SrBa$_2$PbTe$_4$ [No. 10] by r2SCAN => lattice constant a 8.377 Å, unit-cell edge length b 4.841 Å, unit-cell edge length c 8.395 Å, volumetric mass density 5.586 g/cm³, average nearest-neighbor distance 3.385 Å, mean Ba–neighbor distance (6 nearest neighbors) 3.495 Å
Mg$_2$YPt$_9$ [No. 123], $\mathrm{Cd_{Mg}}$, substituted fraction x = 1/4 by r2SCAN => lattice constant a 4.012 Å, unit-cell edge length c 11.93 Å, average distance from the impurity site to the 12 nearest atoms 2.824 Å, relative variation of the volume per atom 0.989 %
In4Ga2PAs5 [Pmm2], Ge substituting for As (site 3 of 5), 1 in 10 by r2SCAN => lattice constant a 4.143 Å, unit-cell edge length b 4.155 Å, unit-cell edge length c 18.16 Å, average distance from the impurity site to the 4 nearest atoms 2.616 Å, relative variation of the volume per atom 0.071 %
Zr$_5$Si$_4$ [No. 193], $\mathrm{Ge_{Si}}$ (13-fold site), substituted fraction x = 1/16 by r2SCAN => lattice constant a 8.230 Å, unit-cell edge length c 5.652 Å, average distance from the impurity site to the 13 nearest atoms 3.076 Å, relative variation of the volume per atom 0.230 %
Ba$_6$Ni$_5$O$_{15}$ [No. 155], $\mathrm{Pd_{Ni}}$ (site 2 of 3), substituted fraction x = 1/5 by r2SCAN => lattice constant a 9.955 Å, unit-cell edge length c 12.94 Å, average distance from the impurity site to the 6 nearest atoms 2.015 Å, relative variation of the volume per atom 2.127 %
In5AlAs3Sb3 [Amm2], S substituting for As (next to 6 In), 1 in 12 by PBEsol => lattice constant a 17.45 Å, unit-cell edge length b 5.704 Å, unit-cell edge length c 5.895 Å, average distance from the impurity site to the 6 nearest atoms 2.869 Å, relative variation of the volume per atom 0.000 %
K$_3$NaZn$_2$Sn$_2$ [No. 6] by r2SCAN => lattice constant a 6.483 Å, unit-cell edge length b 6.087 Å, unit-cell edge length c 6.971 Å
MnCo$_6$P$_4$ [No. 187], $\mathrm{Ni_{Co}}$ (11-fold site), 16.7% Ni substitution by PBEsol => lattice constant a 6.466 Å, unit-cell edge length c 3.278 Å, average distance from the impurity site to the 11 nearest atoms 2.448 Å, relative variation of the volume per atom 0.613 %
Sb$_5$Se$_8$ [No. 216], $\mathrm{Cl_{Se}}$ (3-fold site), substituted fraction x = 1/32 by r2SCAN (remark: doubtful: the cells may differ in a second way, such as a distortion that only some of them made, so their differences needn't come from the stated change) => lattice constant a 11.95 Å, relative variation of the volume per atom 2.624 %
Heusler TiCo2Al [Fm-3m], Hg substituting for Al, 1 in 8 by r2SCAN => lattice constant a 5.827 Å, average distance from the impurity site to the 8 nearest atoms 2.619 Å, relative variation of the volume per atom 1.447 %
MgNb$_2$O$_6$ [No. 14] by r2SCAN => lattice constant a 5.229 Å, unit-cell edge length b 4.779 Å, unit-cell edge length c 9.950 Å
Ti$_4$RhBi$_2$ [No. 15] by r2SCAN => lattice constant a 11.72 Å, unit-cell edge length b 10.58 Å, unit-cell edge length c 5.049 Å
Ti4GaGeN2 [P-6m2], Zn substituting for Ga, 1 in 4 by r2SCAN => lattice constant a 3.009 Å, unit-cell edge length c 13.09 Å, average distance from the impurity site to the 12 nearest atoms 2.895 Å, relative variation of the volume per atom 0.148 %
Rh$_3$Zn [No. 166], $\mathrm{In_{Zn}}$ (site 2 of 2), substituted fraction x = 1/9 by r2SCAN => lattice constant a 5.392 Å, unit-cell edge length c 19.75 Å, average distance from the impurity site to the 12 nearest atoms 2.739 Å, relative variation of the volume per atom 1.247 %
tetragonal Cr$_2$B, $\mathrm{Sb_{Cr}}$, substituted fraction x = 1/16 by r2SCAN => lattice constant a 5.181 Å, unit-cell edge length c 4.282 Å, average distance from the impurity site to the 15 nearest atoms 2.622 Å, relative variation of the volume per atom 3.735 %
Cu2HfP2 [P-3m1], Sc substituting for Hf, 1 in 6 by r2SCAN => lattice constant a 3.784 Å, unit-cell edge length c 6.139 Å, average distance from the impurity site to the 6 nearest atoms 2.669 Å, relative variation of the volume per atom 0.174 %